DFT results

A (110) film of YbIr (about 12 Å thick, with Ag for the outermost Ir) was studied in DFT-HSE06, where its density of electronic states g(E) within roughly 0.2 eV on either side of the Fermi level equals 0.595 states/eV per atom.
AlPt5 (P4/mmm) was studied in DFT-PBEsol, where its density of electronic states g(E) within roughly 0.2 eV on either side of the Fermi level equals 1.129 states/eV per atom, its shear modulus (VRH average) equals 71.24 GPa, its E_Hill equals 195.7 GPa, its C11 equals 395.3 GPa, its C12 equals 153.8 GPa and its C13 equals 224.0 GPa.
Within r2SCAN+rVV10, MnCo2Se6 (C2/m) is found to have a density of electronic states g(E) within roughly 0.2 eV on either side of the Fermi level of 0.438 states/eV per atom, a spin polarisation near the Fermi level of 0.95 %, a shear modulus (VRH average) of 21.51 GPa, an E_Hill of 56.77 GPa, a max. atomic spin moment m_s of 3.186 Bohr magnetons and a Poisson's ratio (Hill) of 0.320.
A 2D sheet of MoSnS3Se (C2/m) (layer number N = 1) was studied in DFT-r2SCAN, where its density of electronic states g(E) within roughly 0.2 eV on either side of the Fermi level equals 0.341 states/eV per atom.
Within DFT-PBEsol, the (100) surface of Ti2Co2Cu (P4/mbm) (10.0 Å film) is found to have a density of electronic states g(E) within roughly 0.2 eV on either side of the Fermi level of 0.966 states/eV per atom.
Within DFT (LDA), a (101) slab of Mo4BSi (P4/mcc) (t_film = 3.7 Å) is found to have a density of electronic states g(E) within roughly 0.2 eV on either side of the Fermi level of 0.656 states/eV per atom.
A (110) film of CrAl (about 11 Å thick, with In for the outermost Al) was studied in DFT-PBEsol (remark: doubtful), where its density of electronic states g(E) within roughly 0.2 eV on either side of the Fermi level equals 0.801 states/eV per atom, its spin polarisation near the Fermi level equals 1.88 % and its max. atomic spin moment m_s equals 2.151 Bohr magnetons.
Within DFT-r2SCAN, a (001) slab of B19 IrW (t_film = 9.6 Å) is found to have a density of electronic states g(E) within roughly 0.2 eV on either side of the Fermi level of 0.830 states/eV per atom.